DFT results

DFT-PBEsol gives Cd4S3Te (space group P3m1) (-2.4% biaxial strain in the (0001) plane) a lowest optical phonon at the zone centre (negative if imaginary) of 24.96 cm⁻¹.
r2SCAN+rVV10 predicts that Sn2Ge6Se5Te3 (space group Pm) has a mean electron effective mass of 0.30 electron masses.
DFT-PBEsol gives In<sub>5</sub>GaN<sub>3</sub>As<sub>3</sub> (space group Cm, no. 8) a computed band gap of 0.00 eV.
PBE+D3(BJ) predicts that cubic RbPbBr3 (space group Pm-3m) (at 2 GPa) has a volume of 37.8 Å³ per atom.